Calculated properties

- amorphous InGaZnO4, O atom (bonded to 1 In, 1 Ga and 1 Zn; 2.82 Å from the defect) at interstitial H (charge -1; as a hydroxyl; nearest metals Ga at 2.4 Å, Ga at 2.4 Å, Zn at 2.6 Å, Zn at 3.1 Å and Zn at 3.1 Å): HSE06 on r²SCAN geometries (remark: such values missed their lab check; a learned potential made the glass; metals trap two of the electrons, and in HSE06 such forms are almost never as stable as charge +1; includes a lasting rearrangement of the glass; the sign means little, as η is near 1) quadrupole coupling C_Q of ¹⁷O 4.13 MHz
- Ba-doped rock-salt MgO (2 Ba replacing Mg in 16 formula units), one quasi-random cell, stress-free, space group Fmm2: DD-PBE0 on r²SCAN+rVV10 geometries (remark: not checked against measurements; the rock-salt cell is partly reconstructed) theoretical band gap 5.70 eV
- In-Ga-Zn oxide (amorphous, 3:1:2 metal atomic ratio), O atom (bonded to 3 In and 1 Zn; 2.83 Å from the defect) at an O vacancy holding one H (charge +1; as H on metal; the missing O was bonded to 3 In; nearest metals In at 2.0 Å, In at 2.3 Å, In at 2.5 Å, Zn at 3.6 Å and In at 3.7 Å): HSE06 on r²SCAN geometries (remark: such values missed their lab check; a learned potential made the glass) quadrupole coupling C_Q of ¹⁷O -2.66 MHz
- Si, C(Si)–Co(i) center, charge 0, spin 1/2, about C2v symmetry, nucleus: Si with 4 Si at 2.35 to 2.46 Å and 1 Co at 2.66 Å, 2.66 Å from the atom with the most spin, mean of 4 alike: PBEsol on HSE06 geometries net spin on the atom (in its Voronoi cell) 0.006 electrons
- splitting of chemisorbed SiCl4 into adsorbed SiCl3 and a chlorine adatom on Si-terminated MoSi2(112) with the tetragonal structure: optB88-vdW//rev-vdW-DF2 (remark: the same calculation in rev-vdW-DF2 missed its lab check) activation barrier from the adsorbed reactant 0.87 eV, energy of the transition state relative to the gas-phase reactant 0.36 eV
- Ru (space group Fm-3m), boron interstitial at a coherent twin boundary (CTB) lying on (111): r2SCAN Bader charge of B (on the lowest site in the fault) -0.10 e, distance from B to its nearest atom (on the lowest site in the fault) 2.003 Å, Bader charge of B (far from the fault) -0.12 e, distance from B to its nearest atom (far from the fault) 2.045 Å, relaxation volume (far from the fault) 8.2 Å³
- CH3N* → CH2N* + H* step on the Si-terminated PtSi(011) slab (axes b < a < c): optB88-vdW//rev-vdW-DF2 (remark: not checked against measurements; the surface itself rearranges) reaction energy (each species adsorbed separately) -0.34 eV
- gas-phase ion-pair formation e⁻ + ZnHMe → ZnH⁺ + CH3⁻ + e⁻: r²SCAN-D4//ωB97X-D3(BJ) (remark: not checked against measurements) thermochemical threshold energy at 0 K 11.15 eV
- HfF4(100), reaction Hf* + 4 F* + 4 Zn(C2H5)2(g) → Hf vacancy + Hf(C2H5)4(g) + 4 ZnF(C2H5)(g) at a top Hf atom (originally bonded to 6 F), 1.52 nm² cell: rev-vdW-DF2//r²SCAN+rVV10 (remark: r2SCAN+rVV10 missed its lab check on which materials etch) overall reaction energy per atom removed 7.52 eV
- an extra K atom in amorphous Al2O3, charge +1, mean over cells: RPA on r²SCAN's orbitals (remark: not checked against measurements; a learned potential made the glass; a lower path may be missing; from 1 of 4 cells) change from r2SCAN in the barrier to migrate 10 Å from its lowest site 0.11 eV
- α-Al2O3 (0001), clean surface, reaction Al* + 3 CF3COOH(g) → Al vacancy holding 3 H + Al(CF3COO)3(g) at a top Al atom (originally bonded to 3 O), 1.37 nm² cell: rev-vdW-DF2//r²SCAN+rVV10 (remark: r2SCAN+rVV10 missed its lab check on which materials etch) overall reaction energy per atom removed -1.79 eV
- wurtzite AlN doped with In (8.33% of all cation sites), with the dopants filling adjacent c-planes in sequence, stress-free, Al44In4N48 cell, single domain: r2SCAN (remark: the same calculation in r2SCAN+rVV10 missed its lab check) piezoelectric constant d33 4.8 pm/V, piezoelectric constant d31 -2.1 pm/V, piezoelectric constant d15 -2.9 pm/V, piezoelectric constant d33,f of a clamped film (along c) 3.67 pm/V
- freestanding (111)-oriented HfO2 thin film 5 cation layers thick, cut from the ferroelectric orthorhombic Pca2_1 phase, polar axis c, with 4 H2O taken up on each face and 1 × (H⁺ taken off on the positive face and H⁺ added on the negative face) per 45 Å² cell: PBEsol on r²SCAN+rVV10 geometries (remark: not checked against measurements) surface energy (mean of both faces, relative to the crystal and free H2O at 0 K) -0.41 J/m2, energy relative to the bulk monoclinic (P21/c) phase and free H2O at 0 K -56.0 meV per cation, energy of the crystal that it was cut from relative to the bulk monoclinic (P21/c) phase 60.0 meV per cation, energy change from the bare film (per cell, taking up H2O, negative if favorable) -10.294 eV
- potassium interstitial in amorphous WO3, charge +1, mean over cells: PBEsol on r²SCAN geometries (remark: not checked against measurements; a learned potential made the glass) barrier to migrate 10 Å from its lowest site 0.62 eV
- GaN (gallium nitride), Ge(Ga), charge +1, no free-carrier scattering, averaged over directions: HSE06 (partly with r²SCAN force constants) + T-matrix and Boltzmann transport (remark: the same calculation in r2SCAN missed its lab check on dopants that give free carriers; the defect's scattering is probably a little low) lattice thermal conductivity at 300 K (1e17 defects/cm³) 239 W/(m K), lattice thermal conductivity at 300 K (1e18 defects/cm³) 238 W/(m K), lattice thermal conductivity at 300 K (1e19 defects/cm³) 235 W/(m K), lattice thermal conductivity at 300 K (1e20 defects/cm³) 212 W/(m K), lattice thermal conductivity at 300 K (1e21 defects/cm³) 145 W/(m K)
- bond-cleaving attack of water, assisted by ethylenediamine (en), on the Si–N bond of the Si3N4 cluster model SiF3-N(SiH3)2 in the aqueous phase, 3 further explicit waters, etchant at 1 mol/L, associative path: LC-ωPBE-D3(BJ)/SMD//B3LYP-D4 (remark: this method missed its lab check; ωB97M-V's Si-N barriers are far below those from measured etch rates) Gibbs energy barrier at 25 °C (largest rise from the reactants or any minimum reached first) 40.4 kJ/mol, log10 of the Eyring rate per bond in s⁻¹ (25 °C, 1 mol/L of etchant) 5.7
- Re2P (rhenium phosphide) (space group Pnma), r2SCAN structure, axes b < a < c: HSE06 + Boltzmann transport with a constant relaxation time (remark: the same calculation in r2SCAN missed its lab check on Hall coefficients for a constant mean free path) ordinary weak-field Hall coefficient at 295 K (negative if electron-like) (field along a) -2.51 ×10⁻¹⁰ m³/C, ordinary weak-field Hall coefficient at 295 K (negative if electron-like) (field along b) -2.74 ×10⁻¹⁰ m³/C, ordinary weak-field Hall coefficient at 295 K (negative if electron-like) (field along c) 0.683 ×10⁻¹⁰ m³/C, ordinary weak-field Hall coefficient at 295 K (negative if electron-like) (averaged over directions) -1.52 ×10⁻¹⁰ m³/C
- amorphous In-Ga-O with In:Ga = 1:1, O atom (bonded to 3 Ga; 2.46 Å from the defect) at an O vacancy holding one H (charge +1; as H on metal; the missing O was bonded to 2 In and 2 Ga; nearest metals In at 2.2 Å, Ga at 2.4 Å, Ga at 2.4 Å, In at 2.8 Å and Ga at 3.4 Å): LAK on r²SCAN geometries (remark: such values missed their lab check; a learned potential made the glass) quadrupole coupling C_Q of ¹⁷O 6.27 MHz
- O vacancy with added H near the interface of amorphous Al2O3 on β-Ga2O3(-201), 1.1 Å into the β-Ga2O3 from interface 1: HSE06 (remark: one site in one model; the passivant doesn't stay bonded at the defect; its depth differs with its charge; not checked against measurements) binding energy (positive if bound) relative to a free H atom (Fermi level at the VBM of β-Ga2O3) 5.46 eV, binding energy (positive if bound) relative to a free H atom (Fermi level at mid-gap of β-Ga2O3) 3.36 eV
- TiN (titanium nitride) (space group Fm-3m), unsupported Ø 1.19 nm nanowire with [100] axial orientation, made, 50 atoms per repeat, as Ti25N25: RPBE on rescaled r²SCAN geometries (remark: this method missed its lab check on elements' work functions) work function 2.74 eV
- elementary step CH3OH* + * → CH3O* + H* on Mo5Si3(110) with Si termination: harmonic transition-state theory on optB88-vdW//rev-vdW-DF2 (remark: the same calculation in rev-vdW-DF2 missed its lab check on barriers) log10 of the forward rate constant in s⁻¹ (200 °C) 9.9, log10 of the forward rate constant in s⁻¹ (300 °C) 10.3, log10 of the forward rate constant in s⁻¹ (400 °C) 10.7, log10 of the backward rate constant in s⁻¹ (300 °C, per site at unit coverages) -0.8, log10 of the reaction probability per collision from the gas (300 °C) -1.1
- reaction SiCH3* + H* → CH4* + Si* on Si-terminated C54-TiSi2(111): harmonic transition-state theory on RPBE//rev-vdW-DF2 (remark: the surface itself rearranges) log10 of the backward rate constant in s⁻¹ (300 °C, per site at unit coverages) -8.3
- Ir_2 cluster adsorbed on Rh(111), lowest form found, unreacted with the surface: r²SCAN+rVV10 (remark: this method missed its lab check; the slab's magnetism may be an artefact) binding energy per atom against isolated adatoms (positive if bound) 0.44 eV, energy to detach one atom as an isolated adatom 0.89 eV, energy per atom relative to the bulk metal 1.97 eV, binding energy per atom against free atoms (positive if bound) 5.60 eV
- wurtzite AlN with Ca on 16.7% of the cation sites and Si on 16.7% of the cation sites, (0001) film at -3% biaxial strain, one quasi-random Al32Ca8Si8N48 cell, single domain: LDA (remark: not checked against measurements) elastic constant C11 339 GPa, elastic constant C12 159 GPa, elastic constant C13 113 GPa, elastic constant C33 350 GPa, elastic constant C44 74 GPa
- CoAl intermetallic (space group Pm-3m), free-standing (100) slab, 0.42 nm thick,, 3 atomic layers, both faces Al-terminated, 300 K, current along [011]: RPBE on rescaled PBEsol geometries (remark: not checked against measurements) ballistic conductance per width 5.12 G₀/nm, ballistic conductance per cross-sectional area 0.920 ×10¹⁵ S/m², ratio to the bulk's ballistic conductance per area 2.20, ratio to the bulk's conductivity (at the same constant relaxation time) 2.34, share of the ballistic conductance in the majority spin channel 69 %
- centrosymmetric orthorhombic (Pbcn) HfO2 with Pb dopants on 9.38% of the metal sites and dopant-compensating vacancies on 4.69% of the O sites, stress-free, one quasi-random Hf29Pb3O61 cell: HSE06 on r²SCAN+rVV10 geometries (remark: not checked against measurements) energy relative to the polar Pca21 phase 21.6 meV per formula unit
- La replacing Hf in the Pt(111)/m-HfO2(010)/Pt(111) MIM stack, 2.3 Å from the electrode's outer plane at interface 1, at a site bonded to 7 O, 9.4×10¹³ per cm²: r2SCAN (remark: one site in one model; includes another atom's leaving its site; only its sign was checked against measurements) shift of the electron barrier (positive if the effective work function rises) 0.00 eV
- interfacial C in the Rh(111)/Ti-TiN(111) coincidence interface (Ti-terminated TiN), one solute atom per 1.00 nm², matched at 16:13 surface cells, rotated by 13.9°, TiN strained by -0.4% and -0.4%: r2SCAN (remark: not checked against measurements; an idealized interface, with no sites tried inside the TiN; the conductor would break within itself first) free-surface segregation energy from an interstitial site in bulk Rh (negative if bound) (solute on the TiN fracture surface) -0.99 eV
- Ti-doped tetragonal ZrO2 (P42/nmc) with 18.8% of the cation sites substituted, stress-free, one quasi-random Zr26Ti6O64 cell: r²SCAN+rVV10 (remark: not checked against measurements; the tetragonal cell is distorted, and is tetragonal only on average) shortest edge of the pseudocubic cell 5.041 Å, middle edge of the pseudocubic cell 5.043 Å, longest edge of the pseudocubic cell 5.238 Å
- gaseous NEtMe, name: ethylmethylaminyl radical: ωB97M-V without VV10//ωB97X-D3(BJ) (remark: not checked against measurements) mean static electronic polarizability 7.40 Å³
- Br + Sb system (two neutral atoms in free space), lowest electronic state found, the interaction energy over the bare nuclei's repulsion: scalar-relativistic r²SCAN (remark: not checked against measurements) screening function (2.2 Å apart) -0.000183, screening function (2.4 Å apart) -0.000266
- monoclinic As2Se3 (space group P21/c), interstitial O: HSE06 (remark: a lower state may be missing; this method missed its lab check) transition level above valence band (0/-2) 1.55 eV, transition level below conduction band (0/-2) 0.51 eV